| Compound | Symmetry | System | Theory | Remark | Result |
|---|---|---|---|---|---|
| Cd4Se3S | P63mc | - | DFT-r2SCAN | - | formation energy -0.77 eV per atom |
| KCuO2 (potassium cuprate(III)) | Cmcm, no. 63 | temperature: 300 | Boltzmann equation in the hybrid HSE06 | - | mean lattice thermal conductivity at 300 K by the Boltzmann equation in HSE06 6.45 W/(m K); lattice thermal conductivity in HSE06 at 300 K in the worst direction 1.78 W/(m K); ratio of the lattice thermal conductivity in HSE06 at 300 K in the best direction to that in the worst 8.3; mean width of the phonons, as a share of their frequency, in HSE06 at 300 K 2.7 %; share of the lattice thermal conductivity that is tunnelling between modes at 300 K by the Boltzmann equation in HSE06 4.79 % |
| Al2CS | P-3m1, no. 164 | - | DFT-HSE06 | - | formation energy -0.69 eV per atom |
| Al2CrO8Ti2 | Pc, no. 7 | - | r2SCAN+U | the magnetic order is undecided | net magnetic moment 0.15 μB per atom |
| FeNaS2 | Pna21, no. 33 | - | DFT-r2SCAN | - | computed band gap 1.31 eV |
| B3BiC3PdSc2 | R3, no. 146 | temperature: 300 | DFT-HSE06 | - | lattice thermal conductivity in its best direction at 300 K by the Boltzmann equation in HSE06 27.69 W/(m K); mean lattice thermal conductivity with one isotope of each element at 300 K by the Boltzmann equation in HSE06 24.84 W/(m K); share of the heat-carrying phonons' scattering that is by four-phonon collisions at 300 K by the Boltzmann equation in HSE06 4.8 %; free path beyond which half of the heat is carried at 300 K by the Boltzmann equation in HSE06 23.5 nm; lattice thermal conductivity along a at 300 K by the Boltzmann equation in HSE06 27.69 W/(m K); lattice thermal conductivity along b at 300 K by the Boltzmann equation in HSE06 27.69 W/(m K) |
| BiGe3O8 | Immm, no. 71 | - | DFT-r2SCAN | - | net magnetic moment 0.00 μB per atom |
| K5Li2Te2 | P4/nmm | compare: mixture | DFT-PBEsol | - | volume in PBEsol 42.82 Å³ per atom; formation energy in PBEsol -0.702 eV per atom |